Computed values

W4Se7Te (Cm, No. 8), biaxially strained by -2.4% in the (100) plane by PBE+D3(BJ) → strain energy 17.32 meV/atom, average in-plane normal stress (+ tensile, − compressive) -5.831 GPa
ε-InSe, biaxially strained by -1.5% in the (0001) plane by PBE+D4 → strain energy 3.184 meV/atom, average in-plane normal stress (+ tensile, − compressive) -1.193 GPa
Pb2Cd2SnTe5 (R3m, No. 160), biaxially strained by -0.75% in the (0001) plane by r2SCAN → strain energy 0.874 meV/atom, average in-plane normal stress (+ tensile, − compressive) -0.541 GPa
cubic Y2O3 (Ia-3, No. 206), biaxially strained by -1% in the (001) plane by PBE → strain energy 2.112 meV/atom, average in-plane normal stress (+ tensile, − compressive) -2.143 GPa
LiCaN (Pnma), -2% biaxial strain in the (001) plane by PET-OMat-S (machine-learned potential) → strain energy 5.123 meV/atom, average in-plane normal stress (+ tensile, − compressive) -2.918 GPa
Al3B5N8 (C2, No. 5), biaxially strained by -1.5% in the (100) plane by rev-vdW-DF2 → strain energy 7.117 meV/atom, average in-plane normal stress (+ tensile, − compressive) -8.452 GPa
Al4P3As (Pm, No. 6), biaxially strained by -1.5% in the (100) plane by PET-OMAD-S+D3(BJ) (machine-learned potential) → strain energy 4.489 meV/atom, average in-plane normal stress (+ tensile, − compressive) -2.363 GPa
CdZnSeS (Pmm2, No. 25), -3% (001) biaxial strain, out-of-plane dimension fixed by PBE+D4 → strain energy 18.50 meV/atom, average in-plane normal stress (+ tensile, − compressive) -4.444 GPa
PbCdGeS4 (I-4, No. 82), biaxially strained by -1.2% in the (001) plane by PBEsol → strain energy 0.647 meV/atom, average in-plane normal stress (+ tensile, − compressive) -0.313 GPa
CaZn4Cu (Cmmm), -0.75% biaxial strain in the (001) plane by PBEsol (remark: doubtful) → strain energy 1.051 meV/atom
BAlSb2 (R3m, No. 160), biaxially strained by +0.5% in the (0001) plane by MACE-MPA-0 (machine-learned potential) → strain energy 0.309 meV/atom, average in-plane normal stress (+ tensile, − compressive) 0.415 GPa
anatase-type SnO2, biaxially strained by -1.2% in the (001) plane by PBEsol → strain energy 3.158 meV/atom, average in-plane normal stress (+ tensile, − compressive) -2.870 GPa
rock-salt ScN (Fm-3m, No. 225), biaxially strained by +3% in the (001) plane by TPSS → strain energy 25.37 meV/atom, average in-plane normal stress (+ tensile, − compressive) 11.60 GPa
MgCdSSe (P3m1, No. 156), biaxially strained by -1.2% in the (10-10) plane by vdW-DF-cx → strain energy 1.492 meV/atom, average in-plane normal stress (+ tensile, − compressive) -0.778 GPa
Pb2ZrTiO6 (P4mm, No. 99), +2% uniaxial deformation along [100], cell otherwise fixed by PBE → strain energy 2.968 meV/atom, stress along the uniaxial loading direction (positive for tension) 3.636 GPa
Al2SeS (Pmn2_1, No. 31), +0.8% uniaxial deformation along [100] by LDA (remark: doubtful: it relaxed to a cell whose proportions differ from the given one's by over 8%) → strain energy 0.361 meV/atom, stress along the uniaxial loading direction (positive for tension) 0.654 GPa
half-Heusler YNiBi, +3% (001) biaxial strain, out-of-plane dimension fixed by PET-OMAD-S (machine-learned potential) → strain energy 24.19 meV/atom, average in-plane normal stress (+ tensile, − compressive) 5.456 GPa
MoSeTe, sheet, +1.2% biaxial strain in its plane by Stillinger-Weber (force field) → strain energy 3.484 meV/atom, avg. in-plane σ_2D (tension > 0) 1.330 N/m
NbSiC2 (P3m1, No. 156), biaxially strained by -2% in the (0001) plane by PBE → strain energy 13.25 meV/atom, average in-plane normal stress (+ tensile, − compressive) -8.252 GPa
WMoTe4, isolated sheet, in-plane ε_xx = ε_yy = +1.6% by Stillinger-Weber (force field) → strain energy 5.973 meV/atom, avg. in-plane σ_2D (tension > 0) 1.573 N/m
alpha-GaN, biaxially strained by +1% in the (0001) plane by r2SCAN → strain energy 3.120 meV/atom, average in-plane normal stress (+ tensile, − compressive) 4.329 GPa
MoSiC2 (P6_3mc, No. 186), biaxially strained by +2% in the (0001) plane by PBEsol → strain energy 12.81 meV/atom, average in-plane normal stress (+ tensile, − compressive) 8.724 GPa
TiCo6Ge3Si3 (P3m1, No. 156), -3% (0001) biaxial strain, out-of-plane dimension fixed by CHGNet 0.3.0 (machine-learned potential) → strain energy 25.20 meV/atom, average in-plane normal stress (+ tensile, − compressive) -12.03 GPa
rock-salt SnTe (Fm-3m, No. 225), biaxially strained by +2.25% in the (0001) plane by PBEsol → strain energy 6.494 meV/atom, average in-plane normal stress (+ tensile, − compressive) 1.471 GPa
BaSrTi2O6 (Amm2, No. 38), biaxially strained by +1.2% in the (001) plane by rigid-ion Morse (force field) (remark: doubtful) → strain energy 3.795 meV/atom, average in-plane normal stress (+ tensile, − compressive) 3.997 GPa
Fe5Pt2Ni3 (P4/mmm), +0.5% biaxial strain in the (001) plane by PET-OMat-S (machine-learned potential) → strain energy 0.510 meV/atom, average in-plane normal stress (+ tensile, − compressive) 1.333 GPa
W2SSe3 (Pmn2_1, No. 31), applied [100]–[010] shear of +1.8% by GFN1-xTB (tight binding) → strain energy 0.303 meV/atom, shear stress component 0.290 GPa
Cs2PtCl6 (Fm-3m), -1.5% uniaxial strain along [001] by PBE → strain energy 0.251 meV/atom, stress along the uniaxial loading direction (positive for tension) -0.161 GPa
YInF6 (P4/mmm, No. 123), biaxially strained by +1.5% in the (110) plane by PBEsol → strain energy 3.331 meV/atom, average in-plane normal stress (+ tensile, − compressive) 1.841 GPa
WSSe, sheet, -2% biaxial strain in its plane by PBE+SOC → strain energy 12.79 meV/atom, avg. in-plane σ_2D (tension > 0) -3.450 N/m
Hg2GeSe4 (I-4, No. 82), +1.5% (100) biaxial strain, out-of-plane dimension fixed by r2SCAN → strain energy 2.356 meV/atom, average in-plane normal stress (+ tensile, − compressive) 0.981 GPa
HfZr4CN4 (R-3m), +4.5% uniaxial strain along [0001] by PET-OMAD-S (machine-learned potential) → strain energy 20.30 meV/atom, stress along the uniaxial loading direction (positive for tension) 12.03 GPa